HSE06 run on MnLa4OSe6 [P63mc, hexagonal], Sr replacing La (Sr_La) (site 1 of 2), 1-in-8 replacement (remark: doubtful) finished: calculated energy of the lowest unoccupied state relative to the highest occupied state = 0.000 eV
HSE06 run on VMgO3 [Cmcm, orthorhombic], Mo replacing vanadium (Mo_V), 1-in-6 replacement finished: calculated energy of the lowest unoccupied state relative to the highest occupied state = 2.169 eV, total spin magnetic moment of the cell = 5 μB, maximum atom-resolved spin moment = 0.801 μB
HSE03 run on Hf2S2SeTe [Pm, monoclinic], Nb replacing Hf (Nb_Hf) (next to 2 S, 2 Se and 2 Te), 1-in-8 replacement (remark: doubtful: the moment doesn't fit the electron count, so bands are partly filled on this k-mesh) finished: calculated energy of the lowest unoccupied state relative to the highest occupied state = 0.000 eV, total spin magnetic moment of the cell = 0.894 μB, maximum atom-resolved spin moment = 0.666 μB
r2SCAN run on β-molybdenum disilicide [P6222, hexagonal], S replacing Si (S_Si), 1-in-18 replacement finished: calculated energy of the lowest unoccupied state relative to the highest occupied state = 0.000 eV
DD-r²SCANH run on Ti2ZrO6 [C2, monoclinic], neutral O monovacancy (V_O) (site 2 of 3), 36 atoms/cell finished: calculated energy of the lowest unoccupied state relative to the highest occupied state = 3.838 eV
HSE06 run on Sn4S6SeTe [Cm, monoclinic], Sb replacing Sn (Sb_Sn) (next to 5 S and 1 Te), 1-in-8 replacement finished: calculated energy of the lowest unoccupied state relative to the highest occupied state = 0.000 eV
HSE06 run on α-tungsten(VI) oxide [P4/nmm, tetragonal], Ir replacing W (Ir_W), 1-in-8 replacement finished: calculated energy of the lowest unoccupied state relative to the highest occupied state = 0.702 eV, total spin magnetic moment of the cell = 3 μB, maximum atom-resolved spin moment = 1.326 μB
HSE06 run on Ag3AsS4 [Pmn21], Zn substituting for Ag (site 2 of 2), 1 in 12 finished: calculated energy of the lowest unoccupied state relative to the highest occupied state = 0.000 eV
r2SCAN run on Ga4In2As5Sb [Pm, monoclinic], neutral As monovacancy (V_As) (site 4 of 5), 48 atoms/cell finished: calculated energy of the lowest unoccupied state relative to the highest occupied state = 0.000 eV
r2SCAN run on Bi2WO6 [P42/mnm], N substituting for O (2-fold site), 1 in 24 finished: calculated energy of the lowest unoccupied state relative to the highest occupied state = 0.000 eV
mBEEF run on AuLi7N2 [Cmmm, orthorhombic], C replacing N (C_N), 1-in-12 replacement finished: calculated energy of the lowest unoccupied state relative to the highest occupied state = 0.000 eV
HSEsol run on 2H-CuYO2, Au replacing Y (Au_Y), 1-in-8 replacement finished: calculated energy of the lowest unoccupied state relative to the highest occupied state = 1.850 eV
MS0 run on Pb4Sn3S7 [Cm], neutral Sn-on-Pb antisite (site 3 of 4), 42-atom cell finished: calculated energy of the lowest unoccupied state relative to the highest occupied state = 0.086 eV
SOGGA run on GST124 (GeSb2Te4) [Pbam, orthorhombic], neutral Sb-on-Ge antisite defect (Sb_Ge), 28 atoms/cell finished: calculated energy of the lowest unoccupied state relative to the highest occupied state = 0.000 eV
LDA run on Sn3Pb3SeTe5 [P2/m, monoclinic], neutral Sn monovacancy (V_Sn) (next to 1 Se and 5 Te), 24 atoms/cell finished: calculated energy of the lowest unoccupied state relative to the highest occupied state = 0.000 eV
LDA run on tetraarsenic triselenide (As4Se3) [R-3m, rhombohedral], Pb replacing As (Pb_As) (3-fold site), 1-in-28 replacement finished: calculated energy of the lowest unoccupied state relative to the highest occupied state = 0.000 eV